Calculated properties

* Zr4C3O (space group Cmmm), neutral H in an interstitial position (H(i)), 32-atom supercell: GGA-PBEsol near-Fermi-level density of states (DOS, window half-width ≈ 0.4 eV) 0.256 states/eV per atom